crystal	space group	functional	lowest optical phonon at the zone centre (negative if imaginary) [cm⁻¹]
NiAuAgIn2	P3m1	PBEsol	61.98
HfVO4	P2_1/c	CHGNet 0.3.0 (machine-learned potential)	51.68
SrNi4In2	I4/mcm	MACE-MPA-0 (machine-learned potential)	63.30
Ru2Ni	Cmcm	PBEsol	155.8
CdGaSbTe	R3m	PBEsol	33.71
NbFeS5	P2_1/m	rVV10	64.40
Cs3Rb2I5	C2/m	PET-MAD-S 1.6 (machine-learned potential)	26.89
PtTe5	P2/m	SevenNet-l3i5 (machine-learned potential)	10.28
Ti2Nb2CN3	P4/mmm	PBEsol	136.7
Hf3Zr2S4Se6	Cm	rVV10	35.82
SrPt2CuGa	I-4m2	SevenNet-0 (machine-learned potential)	42.68
Ba2LaAg6	P6/mmm	PBEsol	49.96
NiAgCu5	I4mm	EAM (force field)	59.83
VZnGa2	I-4m2	PET-OMat-S (machine-learned potential)	110.8
YPd2Sn2	P4/nmm	PBEsol	34.20
Hf5Fe4Cu	P4/mmm	PET-OMat-S (machine-learned potential)	40.58
V3Mo4	I4/mmm	PBEsol	76.99
Ni2AuCu	P4mm	EAM (force field)	87.98
Zr2Ta2Rh	I4/mmm	MACE-MPA-0 (machine-learned potential)	83.65
Ba2BiNbO6	C2/m	MACE-MPA-0 (machine-learned potential)	37.94
SrCa2Au	P4mm	PET-MAD-S 1.6 (machine-learned potential)	67.13
PdV2Te6	C2/m	rVV10	48.45
FeNi5	Pmmm	EAM (force field)	100.3
Rh3Co4	R3m	MACE-MPA-0 (machine-learned potential)	58.52